First-principles data

Q: What does DFT (r2SCAN) give for an O atom (bonded to 2 In and 1 Ga; 3.10 Å from the defect) at an O vacancy (charge +2; the missing O was bonded to 1 In, 1 Ga and 1 Zn; nearest metals In at 2.3 Å, Zn at 2.7 Å, Zn at 2.7 Å, Ga at 3.2 Å and Ga at 3.4 Å) in non-crystalline In–Ga–Zn oxide with [In]:[Ga]:[Zn] = 4:2:3 (remark: such values missed their lab check; a learned potential made the glass; includes a lasting rearrangement of the glass)?
A: The quadrupole coupling C_Q of ¹⁷O is 4.97 MHz and the field-gradient asymmetry η is 0.85.

Task: estimate the harmonic transition-state theory on RPBE//rev-vdW-DF2 result for the step from cyclo[CCH(O)CH2CH2CCHCH2CH2]* and O* (initial state) to cyclo[CCCH2CH2CCH(O)CH2CH2]* and OH* (final state) on the Ir(100) facet.
Answer: log10 of the forward rate constant in s⁻¹ (200 °C, per site at unit coverages) 1.4, log10 of the forward rate constant in s⁻¹ (300 °C, per site at unit coverages) 3.4, log10 of the forward rate constant in s⁻¹ (400 °C, per site at unit coverages) 4.8 and log10 of the backward rate constant in s⁻¹ (300 °C, per site at unit coverages) -1.1

Task: estimate the DFT (r2SCAN) result for an O atom (bonded to 4 Zn; 3.33 Å from the defect) (the higher in coupling of 2 such) at an O vacancy (charge 0; the missing O was bonded to 1 In and 3 Zn; nearest metals Zn at 1.7 Å, Zn at 1.7 Å, Zn at 1.7 Å, In at 2.5 Å and In at 3.4 Å) in amorphous InZnO_x (In/Zn = 1/5) (remark: such values missed their lab check; a learned potential made the glass; the sign means little, as η is near 1).
Answer: quadrupole coupling C_Q of ¹⁷O 1.71 MHz and field-gradient asymmetry η 0.98

Q: What does HSE06-D3(BJ) on r2SCAN+rVV10 geometries give for one HF molecule on free-standing graphene with a six-atom pore (one ring) (remark: r2SCAN+rVV10 missed its lab check on the few such cases measured; one such state, which may not be the lowest)?
A: The energy relative to the free gas (dissociated and chemisorbed) is -4.21 eV.

Q: What does DFT (r2SCAN) give for Y_i in amorphous Si2N2O (charge +3, Fermi level at mid-gap, mean over cells' lowest sites) (remark: not checked against measurements; a learned potential made the glass; the guest binds to a flaw of the glass in some cells)?
A: The solution energy (against bulk Y) is 0.13 eV and the solution energy (against a free Y atom) is -3.98 eV.

Task: estimate the HISS result for self-trapped holes (a peroxide at charge +2) in amorphous In-Ga oxide (In:Ga = 1:5) (Fermi level at the conduction band minimum, against the perfect film) (remark: a learned potential made the glass; not checked against measurements, and a related check on crystals missed).
Answer: standard deviation over sites at the top of the valence band of the formation energy (charge +2) 0.34 eV

Task: estimate the PBEsol ΔSCF on r2SCAN geometries result for a Ti_Mo-V_S pair in molybdenite (MoS2) [P63/mmc] (2H polytype, at the measured lattice, charge -2, atom: Mo with 5 S at 2.37 to 2.40 Å, 2.4 Å from the defect) (remark: such values missed their lab check, which had only other elements).
Answer: core-level Mo 3d binding-energy shift (relative to the perfect crystal) -1.18 eV

Q: What does DFT (r2SCAN) give for a Zn atom (bonded to 5 O; 3.91 Å from the defect) at an O vacancy holding one H (charge -1; as H on metal; the missing O was bonded to 1 Ga and 3 Zn; nearest metals Ga at 1.7 Å, Zn at 1.9 Å, Zn at 2.1 Å, Zn at 2.3 Å and Ga at 3.5 Å) in amorphous Ga-Zn oxide (Ga:Zn = 1:2) (remark: such values missed their lab check; a learned potential made the glass; metals trap two of the electrons, and in HSE06 such forms are almost never as stable as charge +1)?
A: The quadrupole coupling C_Q of ⁶⁷Zn is 22.5 MHz and the field-gradient asymmetry η is 0.74.

Q: What does r2SCAN on r2SCAN+rVV10 geometries give for a slab model of the orthorhombic Pca21 HfO2 (111) surface (free-standing, 6 cation layers) (polar axis c, 1×2 cell, with 2 × (OH⁻ added on the positive face and H⁺ added on the negative face), doped with 2 Al for Hf and 1 O vacancy per 90 Å² cell, dopants in the outermost cation layer at the polarization's positive face) (remark: the same calculation in r2SCAN+rVV10 missed its lab check; includes a lasting rearrangement of the host)?
A: The segregation energy from the film's middle (negative if favorable) is -1.331 eV per Al.

Task: estimate the LAK on r2SCAN geometries result for a Ga atom (bonded to 4 O; 2.84 Å from the defect) at interstitial H (charge -1; as a hydroxyl; nearest metals Ga at 2.4 Å, Ga at 2.5 Å, Ga at 2.6 Å, Ga at 2.8 Å and Zn at 3.0 Å) in amorphous Ga-Zn oxide (Ga:Zn = 2:1) (remark: such values missed their lab check; a learned potential made the glass; metals trap two of the electrons; includes a lasting rearrangement of the glass).
Answer: quadrupole coupling C_Q of ⁷¹Ga 16.9 MHz

Task: estimate the LC-ωPBE-D3(BJ)/SMD//B3LYP-D4 with no outer waters result for [Co(C3H4N2)(H2O)5]³⁺ + C3H4N2 ⇌ [Co(C3H4N2)2(H2O)4]³⁺ + H2O in water (ligand, in any protonation state: pyrazole) (remark: the same calculation in ωB97M-V/SMD missed its lab check; the method's mean absolute error on like measurements is 10.4 log units).
Answer: log10 of the binding constant at 25 °C 9.2

Q: What does r2SCAN+rVV10 with HSE06 band edges give for the point defect N_i in cristobalite-like GeSe2 [I-42d] (in the growth that favours it most, with chemical potentials relative to the elements of -1.03 eV for N) (remark: a lower state may be missing; an unsure finite-size correction; not checked against measurements)?
A: The formation energy with Fermi level at valence band top (charge +3) is 3.13 eV.

Q: What does harmonic transition-state theory on rev-vdW-DF2 give for the reaction Si3H8* → SiH3SiHSiH3* + H* on Ni/Si-terminated NiSi(111) precovered with 0.6 iPr-dad per nm² (1.54 nm² cell, iPr-dad: 1,4-diisopropyl-1,4-diazabutadiene) (remark: this method missed its lab check on clean surfaces' barriers; getting through the layer probably has a higher barrier; no saddle, as the path falls straight to the products)?
A: The log10 of the backward rate constant in s⁻¹ (300 °C, per site at unit coverages) is 2.2 and the log10 of the reaction probability per collision from the gas (300 °C, if the layer doesn't block it) is 0.0.

Task: estimate the PBE0-D3(BJ)//ωB97X-D3(BJ) result for the gas-phase formation of Al(CH3)BrCl and BBr2CH3 from Al(CH3)2Cl and BBr3 via ligand exchange (remark: not checked against measurements).
Answer: activation enthalpy at 298 K (from separated reactants, singlet path) 3.6 kJ/mol

Q: What does r2SCAN+rVV10//rev-vdW-DF2 give for the H-transfer step from adsorbed CHCHCCH to the Rh(100) surface, CHCHCCH* → CHCCHC* + H* (remark: not checked against measurements)?
A: The reaction energy (each species adsorbed separately) is 0.03 eV.

Task: estimate the PBEsol on HSE06 geometries result for a Ca_Ga-P_N pair in gallium nitride (GaN) (charge 0, spin 1/2, about C3v symmetry, nucleus: Ga with 4 N at 1.96 to 1.97 Å, 3.06 Å from the atom with the most spin) (remark: the isotropic part lacks core polarization).
Answer: isotropic ⁶⁹Ga hyperfine coupling a -1.53 MHz and axial ⁶⁹Ga hyperfine coupling b (A∥ = a + 2b) 0.48 MHz

Q: What does r2SCAN ΔSCF on HSE06 geometries give for a Zn atom (bonded to 4 O at 1.89 to 2.10 Å; 1.3 Å from the defect's centre; 2.1 Å into the amorphous InGa3Zn2O8 from the interface) at a Ga vacancy with added H (charge -2; 1.6 Å into the amorphous InGa3Zn2O8 from the interface) in a stack of Al2O3 on InGa3Zn2O8 (both amorphous) (remark: atoms' shifts narrowly missed their lab check; one small model of the interface; includes a wider rearrangement of the stack; atoms move off their sites)?
A: The core-level Zn 2p binding-energy shift (relative to the same atom without the defect) is -1.38 eV.

Q: What does DFT (r2SCAN) give for the recoil ejection of HfF from the surface of a-HfO2 with F (reconstructed) (kick along the outward normal to the group HfF as a whole with ligands that it shared with its neighbours, which has 4 Hf-O, 2 Hf-F and 1 F-Hf bonds to the surface and whose Hf lies 3.49 Å below the highest atom, 1.19 nm² cell at 0 K) (remark: a learned potential made the glass)?
A: The mean Bader charge of the F bonded to it (before the kick) is -0.73 e, the mean Bader charge of the Hf bonded to it (before the kick) is 2.71 e and the mean Bader charge of the O bonded to it (before the kick) is -1.30 e.

Task: estimate the r2SCAN+rVV10 result for the reaction GeH3C4H9(g) → GeH2C4H9* + H* (dissociative adsorption) at the two atoms of one dimer (bare Ge and bare Ge) on otherwise H-terminated Ge(001)-(2×1) (2.56 nm² cell) (remark: this method missed its lab check on barriers).
Answer: activation barrier (from the adsorbed state) 0.48 eV, transition-state energy (relative to the separated reactants) -0.12 eV, reverse barrier 1.89 eV and overall barrier (largest rise from any state to a later one) 0.48 eV

Task: estimate the ωB97M-V//ωB97X-D3(BJ) result for the gas-phase reaction InF3(CO)⁻ (weakly bound complex) → InF2(CO) + F⁻ (remark: not checked against measurements).
Answer: dissociation energy at 0 K 3.40 eV

Q: What does HSE06 (relaxed in HSE06) give for H interstitial in an amorphous In-Si mixed oxide (In:Si = 5:1 by moles of metal) (remark: a learned potential made the glass; the activation energy is too high, to judge by measurements on In-Ga-Zn oxides)?
A: The standard deviation over samples of the long-range migration barrier from the deepest site (charge +1) is 0.19 eV.

Q: What does DFT (r2SCAN) give for an O vacancy near the interface of Al2O3 on In-terminated InP(001) (5.8 Å into the amorphous Al2O3 from interface 1, the upper cation-terminated (001) face of InP against Al2O3, at a site bonded to 3 Al) (remark: one site in one model; a nearby site is lower; a lower state of another sort isn't counted; not converged with the cell's size; a lower structure may be missing; the same calculation in HSE06 missed its lab check)?
A: The effective correlation energy U (charge +1) is -0.21 eV.

Task: estimate the harmonic transition-state theory on RPBE//rev-vdW-DF2 result for the reaction Co(tmeda)Cl2* → Co(CH3N(CH2)CH2CH2N(CH3)CH3)Cl2* + H* on Si-terminated CoSi2(111) precovered with 8.1 Cl per nm² (1.49 nm² cell, tmeda: tetramethylethylenediamine) (remark: the surface itself rearranges; the barrier may be far too high, as the path may not begin at the reactant's lowest pose; may be too fast, as any rise to the separated fragments isn't counted).
Answer: log10 of the forward rate constant in s⁻¹ (200 °C) -24.6, log10 of the forward rate constant in s⁻¹ (300 °C) -18.3 and log10 of the forward rate constant in s⁻¹ (400 °C) -13.9

Task: estimate the DFT (r2SCAN) result for the point defect Mg_Si in hafnon (HfSiO4).
Answer: unpaired electrons (charge -1) 1 and unpaired electrons (charge -2) 0.0